DFT results

According to r2SCAN, Ni₄Zn₃Ge (100) (No. 139) (film 3.8 angstroms in thickness) (remark: doubtful) has a density of states within about 0.2 eV of the Fermi energy of 0.600 states/eV per atom.
According to PBEsol, Y₄Ga₂N (No. 139) has a density of states within about 0.2 eV of the Fermi energy of 0.501 states/eV per atom, an isotropic shear modulus μ (Hill approximation) of 36.06 GPa, an E_VRH of 93.79 GPa, an elastic modulus C11 of 174.3 GPa, an elastic modulus C12 of 27.66 GPa and an elastic modulus C13 of 44.10 GPa.
At the r2SCAN level, 6R-calcium disilicide (112̄0) (film 7.7 angstroms in thickness) shows a density of states within about 0.2 eV of the Fermi energy of 0.267 states/eV per atom.
At the PBEsol level, a (0001) film of TiZn3 (about 8 Å thick, with Pt for the outermost Zn) shows a density of states within about 0.2 eV of the Fermi energy of 0.635 states/eV per atom.